Calculated properties

Task: estimate the PBEsol result for Pb2HfTiO6 (space group P4mm) (remark: doubtful: it includes the strain energy of another functional's geometry).
Answer: ΔE_f -2.49 eV/atom

Task: estimate the optB88-vdW result for SnSiO4 (space group C222_1) (remark: doubtful: it relaxed to a cell whose proportions differ from the given one's by over 8%).
Answer: ΔE_f -2.06 eV/atom

Q: What does PBE give for CrMoC (space group P3m1)?
A: The ΔE_f is -0.08 eV/atom.

Task: estimate the PBEsol result for NaLiY2Se4 (space group Cm).
Answer: ΔE_f -1.69 eV/atom